Simulation summary

Compound; Space group; Theory; Volume [Å³ per atom]
NbYB4; Immm; r²SCAN; 10.4
Nb3Ti2; I4/mmm; r²SCAN; 17.5
OsRuB2; P-6m2; r²SCAN; 10.2
CrMoB2; I4_1md; GGA-PBE; 9.4
HgBi2PbTe4; P3m1; r2SCAN+rVV10; 34.5
NiMo3B3; Cmcm; r2SCAN+rVV10; 10.2
MoLi4B4; P-3m1; r²SCAN; 12.6
LuIrIn; P-62m; r2SCAN+rVV10; 20.1